Computed values

We ran PBEsol on HSE06 geometries on Mn_{La} in A-type La₂O₃ (charge 0, spin 2, about C1 symmetry, nucleus: Mn with 4 O at 1.89 to 1.93 Å, part of the defect and with the most spin) (remark: transition-metal guests' couplings missed their lab check; the orbital term is left out, and may be large) and found that its A_iso(⁵⁵Mn) is 31.1 MHz and its dipolar part T of the ⁵⁵Mn hyperfine interaction (A∥ = a_iso + 2T) is 22.9 MHz.
When Mn_{Mg} in MgO (charge +1, spin 2, about D4h symmetry, nucleus: Mn with 6 O at 1.98 to 2.17 Å, part of the defect and with the most spin) is calculated with HSE06 (remark: transition-metal guests' couplings missed their lab check; the orbital term is left out, and may be large), the A_iso(⁵⁵Mn) is -127 MHz and the dipolar part T of the ⁵⁵Mn hyperfine interaction (A∥ = a_iso + 2T) is 31.7 MHz.
We ran DD-PBE0 on HSE06 geometries on Mn_{Hf} in ordered Hf₀.₅Zr₀.₅O₂ (Pc) (polar orthorhombic phase, Hf and Zr in alternate (001) planes, charge -1, spin 2, about C1 symmetry, nucleus: Mn with 6 O at 1.93 to 2.44 Å, part of the defect and with the most spin) (remark: transition-metal guests' couplings missed their lab check; the orbital term is left out, and may be large) and found that its A_iso(⁵⁵Mn) is -108 MHz and its dipolar part T of the ⁵⁵Mn hyperfine interaction (A∥ = a_iso + 2T) is 30.0 MHz.
We ran DD-PBE0 on HSE06 geometries on Mn_{Ti} in antiferrodistortive TiSrO₃ (charge -2, spin 5/2, about Ci symmetry, nucleus: Mn with 6 O at 2.08 to 2.09 Å, part of the defect and with the most spin) (remark: transition-metal guests' couplings missed their lab check; some of the distortion may be the host's own; the orbital term is left out, and may be large) and found that its A_iso(⁵⁵Mn) is -150 MHz and its dipolar part T of the ⁵⁵Mn hyperfine interaction (A∥ = a_iso + 2T) is 0.36 MHz.
We ran r2SCAN on HSE06 geometries on the Zn_{Ga}–Mn_{Ga} complex in GaN (charge 0, spin 3/2, about Cs symmetry, nucleus: Mn with 4 N at 1.81 to 1.94 Å, part of the defect and with the most spin) (remark: transition-metal guests' couplings missed their lab check; the orbital term is left out, and may be large) and found that its A_iso(⁵⁵Mn) is -68.2 MHz and its dipolar part T of the ⁵⁵Mn hyperfine interaction (A∥ = a_iso + 2T) is -38.5 MHz.
We ran DD-PBE0 on HSE06 geometries on Mn_{In} in InP (charge -1, spin 5/2, about Td symmetry, nucleus: Mn with 4 P at 2.48 Å, part of the defect and with the most spin) (remark: transition-metal guests' couplings missed their lab check; the orbital term is left out, and may be large) and found that its A_iso(⁵⁵Mn) is -66.4 MHz and its dipolar part T of the ⁵⁵Mn hyperfine interaction (A∥ = a_iso + 2T) is 0.00 MHz.